Simulation summary

Q: What does MACE-MPA-0 (machine-learned potential) give for Zn2AuTi (space group No. 123)?
A: The mean atomic volume is 16.0 Å3/atom.

Q: What does DFT-PBEsol give for Sn5NiY3 (space group No. 189)?
A: The mean atomic volume is 23.6 Å3/atom.

Task: estimate the SOGGA result for Pd8Sc (space group No. 12).
Answer: mean atomic volume 14.7 Å3/atom

Task: estimate the DFT-r2SCAN result for GaNi2Fe4Mn (space group No. 38) (remark: doubtful).
Answer: mean atomic volume 12.2 Å3/atom

Task: estimate the HISS result for CuFeSb2Te2 (space group No. 26) (remark: not the ground state).
Answer: mean atomic volume 29.2 Å3/atom

Q: What does MACE-MPA-0 (machine-learned potential) give for ZrHfO (space group No. 10)?
A: The mean atomic volume is 15.7 Å3/atom.

Task: estimate the DFT-r2SCAN result for Co2FeB4 (space group No. 71).
Answer: mean atomic volume 7.6 Å3/atom

Q: What does SevenNet-l3i5 (machine-learned potential) give for CoRh3Zr4 (space group No. 6)?
A: The mean atomic volume is 18.1 Å3/atom.

Task: estimate the DFT-r2SCAN result for Co2Sc3Si4 (space group No. 12).
Answer: mean atomic volume 15.3 Å3/atom

Task: estimate the SevenNet-0 (machine-learned potential) result for Bi2Ca2O7 (space group No. 74).
Answer: mean atomic volume 14.8 Å3/atom

Task: estimate the DFT-r2SCAN result for TiZr2Ga2 (space group P4/mbm).
Answer: mean atomic volume 19.0 Å3/atom

Task: estimate the PET-OMat-S (machine-learned potential) result for Fe5Rh3 (space group Im-3m).
Answer: mean atomic volume 13.2 Å3/atom

Q: What does PET-OMat-S (machine-learned potential) give for ZnMg7Co (space group No. 174)?
A: The mean atomic volume is 19.7 Å3/atom.

Q: What does SevenNet-0 (machine-learned potential) give for Al5N2AsSb2 (space group No. 44)?
A: The mean atomic volume is 18.0 Å3/atom.

Q: What does DFT-PBEsol give for Hf2TiSiGe (space group Pmc21)?
A: The mean atomic volume is 17.2 Å3/atom.

Task: estimate the r2SCAN+D3(BJ) result for InCuSeS (space group No. 9).
Answer: mean atomic volume 22.4 Å3/atom